When Ba-doped polar orthorhombic ZrO2 (Pca2₁) with Ba on 3.12% of cation sites and charge-compensating vacancies on 1.56% of O sites ((111) growth plane, -2% biaxial strain, disorder represented by a single quasi-random Zr31BaO63 supercell) is calculated with r2SCAN+rVV10, the Ba effective coordination number is 6.9, the mean bond distance of Ba to its bonded neighbours is 2.585 Å, the Zr effective coordination number is 6.6, the mean bond distance of Zr to its bonded neighbours is 2.130 Å, the O effective coordination number is 3.3 and the mean bond distance of O to its bonded neighbours is 2.130 Å.
We ran r2SCAN+rVV10 on antipolar orthorhombic (Pbca) HfO2 with Ba on 3.12% of the cation sites and compensating vacancies on 1.56% of the O sites (clamped to the polar phase's (001) plane at 0% biaxial strain, in its own lowest orientation, one quasi-random Hf31BaO63 cell) and found that its Ba effective coordination number is 7.3, its mean bond distance of Ba to its bonded neighbours is 2.618 Å, its Hf effective coordination number is 6.7, its mean bond distance of Hf to its bonded neighbours is 2.132 Å, its O effective coordination number is 3.3 and its mean bond distance of O to its bonded neighbours is 2.131 Å.